Crystal, Case, Functional, Remark, Result
reaction Ni(iPr-amd)* + H* → Ni* + HiPr-amd* on Ni/Si-terminated NiSi(111), "HiPr-amd: N,N'-diisopropylacetamidine, iPr-amd: N,N'-diisopropylacetamidinate", rev-vdW-DF2, this method puts whole depositions too far uphill, reaction energy (each species adsorbed separately) 0.31 eV
bond scission of adsorbed CH2NH that gives CH2N* and H* on molybdenum (110), -, rev-vdW-DF2, not checked against measurements, reaction energy (each species adsorbed separately) -0.59 eV
the reaction WCl5* + AlH2* → WCl4* + AlH2Cl* on W(110), -, optB88-vdW//rev-vdW-DF2, this method puts whole depositions too far uphill, reaction energy (each species adsorbed separately) -0.90 eV
bond scission of adsorbed CH2OH that gives CHOH* and H* on iridium (211), -, RPBE//rev-vdW-DF2, not checked against measurements, reaction energy (each species adsorbed separately) -0.57 eV
bare Ru(0001), "reaction [C5H7O2]* + Ru(tmm)(CO)3 → [C5H7O2]Ru(tmm)(CO)2* + CO (Ru(tmm)(CO)3 = tricarbonyl(trimethylenemethane)ruthenium) at a full inhibitor layer of acetylacetone (enol) (bound by Hacac → C5H7O2* + ½ H2; 2.5 per nm²), less one molecule per cell,, 1.57 nm² cell", optB88-vdW//r2SCAN+rVV10, not checked against measurements; other bonds change too, reaction energy (from the separated reactants to the adsorbed products) -0.44 eV; reaction energy (from the separated reactants to the separated products) 0.14 eV
methyl-terminated OSG (SiCOH) with Me/Si = 1.0 (Si22C22O33H66 cell), "reaction Si-O + H2O → Si-OH + H-O of one molecule with one Si-O bond, site selected for a low-energy activated complex, Si–O distance 1.62 Å, first shell of 3 O and 1 C for the attacked Si and 2 Si for the leaving O, Si–O–Si = 152°", PBE0-D3(BJ) on r2SCAN+rVV10 geometries, the same calculation in r2SCAN+rVV10 missed its lab check on reaction energies; the glass is a bond-switching model, "reaction energy (from the free gas and the empty glass, negative if favourable) 0.06 eV"
clean Si(001)-(2×1) surface, "reaction AsH2C(CH3)3(g) → AsHC(CH3)3* + H* (dissociative adsorption; AsHC(CH3)3 goes to the Si atom and H to the Ge atom) at neighbouring atoms of two dimers in one row (bare Si and bare Ge), 2.36 nm² simulation cell", RPBE//r2SCAN+rVV10, "not checked against measurements; a state with two lone dangling bonds may have a lower, spin-polarized form", reaction energy (from the separated reactants to the product) -0.76 eV
the reaction Ti(C6H6)* → Ti(cyclo[CCHCHCHCHCH])* + H* on N/Ti-terminated TiN(100), -, r2SCAN+rVV10//rev-vdW-DF2, this method puts whole depositions too far uphill, reaction energy (each species adsorbed separately) 0.92 eV
α-cristobalite SiO2(101) with single silanols (one OH per surface Si) at 4.9 per nm², "reaction O-InMe2* + O3 → O-InMe(CH2-OOOH)* (oxidant's insertion; following O-H* + InMe3 → O-InMe2* + CH4; the grafted In is bonded to one O and one OH of the surface), 1.63 nm² simulation cell", r2SCAN+rVV10, not checked against measurements, "reaction energy (from the separated reactants to the product) -2.03 eV; reaction energy (from the separated reactants to the product, at the best site found) -2.36 eV"
reaction Mo(N(CH3)2)2(NH)* → Mo(N(CH3)2)2* + NH* on Mo/N-terminated β-Mo2N(001), -, RPBE//rev-vdW-DF2, this method puts whole depositions too far uphill, reaction energy (each species adsorbed separately) -0.23 eV
Si36N22C28H54 model of a-SiCN:H at 39 at% H, "reaction Si-N + H2S → Si-SH + H-N of one molecule with one Si-N bond, cleavage of one typical 1.75 Å bond between the attacked Si (bonded to 1 N, 3 C) and N (bonded to 3 Si, at 119° and 143° to the cleaved bond)", rev-vdW-DF2 on r2SCAN+rVV10 geometries, the same calculation in r2SCAN+rVV10 missed its lab check on reaction energies; the glass is a bond-switching model, "reaction energy (from the free gas and the empty glass, negative if favourable) 0.33 eV"
the reaction Co(tmeda)Cl2* + SiH3* → Co(tmeda)Cl* + SiH3Cl* on Si-terminated CoSi2(111), tmeda: tetramethylethylenediamine, RPBE//rev-vdW-DF2, this method puts whole depositions too far uphill, reaction energy (each species adsorbed separately) 0.09 eV
clean C54-TiSi2(001) surface, "reaction Mo(cht)(CO)3 → Mo(cht)(CO)2* + CO* (Mo(cht)(CO)3 = tricarbonyl(cycloheptatriene)molybdenum), 1.57 nm² periodic slab model", optB88-vdW//r2SCAN+rVV10, not checked against measurements; other bonds change too; the slab has a lower form, reaction energy (from the separated reactants to the adsorbed products) -3.06 eV
reaction Al(C2H5)2(dmap)* → Al(C2H5)(dmap)* + C2H5* on Al/Ni-terminated NiAl(110), dmap: 1-dimethylamino-2-propoxide, r2SCAN+rVV10//rev-vdW-DF2, this method puts whole depositions too far uphill, reaction energy (each species adsorbed separately) -0.05 eV
reaction Ta(N(CH3)2)(NH3)* → Ta(HN(CH3)2)(NH2)* on N-terminated ε-TaN(10-11), -, optB88-vdW//rev-vdW-DF2, this method puts whole depositions too far uphill, reaction energy (each species adsorbed separately) -0.21 eV
breakdown of CNC(CH3)NC already adsorbed on rhodium (111) into CH3CNC* and CN*, -, r2SCAN+rVV10//rev-vdW-DF2, not checked against measurements; the slab's lower magnetic state isn't used, reaction energy (each species adsorbed separately) 1.16 eV
the reaction SiF* → F* + Si* on Si-terminated Mo3Si(110), -, optB88-vdW//rev-vdW-DF2, not checked against measurements, reaction energy (each species adsorbed separately) -0.04 eV
N(CH3)3* → CH3N(CH2)CH3* + H* on the Al-terminated Al3Ta(110) surface, -, RPBE//rev-vdW-DF2, not checked against measurements, reaction energy (each species adsorbed separately) 0.43 eV
pristine Cu(111), "reaction C4H9S* + H2 → BuSH + H* at a full inhibitor layer of butanethiol (bound by BuSH → C4H9S* + ½ H2; 6.1 per nm²), 1.48 nm² periodic slab model", RPBE//r2SCAN+rVV10, r2SCAN+rVV10 missed its lab check on layers' densities and losses, "reaction energy (from the separated reactants to the adsorbed products) 0.95 eV; reaction energy (from the separated reactants to the separated products) -0.39 eV; reaction energy (from the separated reactants to the separated products, with the surface annealed) -0.58 eV; desorption energy of the gaseous product -1.34 eV"
surface decomposition of CH3O* to HCHO* + H* on the Si termination of tetragonal-phase MoSi2(112), -, rev-vdW-DF2, not checked against measurements, reaction energy (each species adsorbed separately) 0.35 eV
the reaction AlH3Cl* → AlH3* + Cl* on Al-terminated RuAl(100), -, optB88-vdW//rev-vdW-DF2, this method puts whole depositions too far uphill, reaction energy (each species adsorbed separately) 0.35 eV
amorphous HfO2 with 6.7 OH per 100 Å² of surface, "reaction O-H* + Hf(MeCp)2Me2 → O-Hf(MeCp)2Me* + CH4 (Hf(MeCp)2Me2 = dimethylbis(methylcyclopentadienyl)hafnium) at a full inhibitor layer of acetic acid (bound by AcOH + OH* → C2H3O2* + H2O; 6.7 per nm²), less one molecule per cell,, 1.19 nm² periodic slab model", optB88-vdW//r2SCAN+rVV10, "not checked against measurements; a surface atom is drawn up, over an unknown barrier; one patch of a glass that a learned potential made", reaction energy (from the separated reactants to the adsorbed products) -2.01 eV; reaction energy (from the separated reactants to the separated products) -1.88 eV
"Cl-capped silicon (100)-(2×1) surface, one Cl on each atom of the dimers", "reaction SiH3Cl → SiH3* + Cl* (opening one of the surface's Si-Si bonds), 1.18 nm² periodic slab model", HSE06-D3(BJ)//r2SCAN+rVV10, not checked against measurements, reaction energy (from the separated reactants to the adsorbed products) 1.47 eV
amorphous Al2O3 with 7.2 OH per 100 Å² of surface, "reaction AlMe3 → AlMe2* + Me* (AlMe3 = trimethylaluminium) at a full inhibitor layer of aniline (bound by aniline + OH* → C6H6N* + H2O; 4.5 per nm²), 1.11 nm² periodic slab model", r2SCAN+rVV10, not checked against measurements; in the adsorbed product the ligand only bridges to the surface; one patch of a glass that a learned potential made; the slab has a lower form, reaction energy (from the separated reactants to the adsorbed products) 1.39 eV